wurtzite zinc oxide in #186, Si_Zn-V_Zn associate, charge +1, spin 1/2, about C1 symmetry, nucleus: Zn with 4 O at 1.97 to 1.98 Å, 3.56 Å from the atom with the most spin / HSE06 (remark: the isotropic part lacks core polarization) / ⁶⁷Zn principal hyperfine coupling constant (smallest in magnitude) -1.53 MHz / intermediate-magnitude principal value of the ⁶⁷Zn hyperfine tensor -1.71 MHz / ⁶⁷Zn HFC tensor eigenvalue of greatest magnitude -1.91 MHz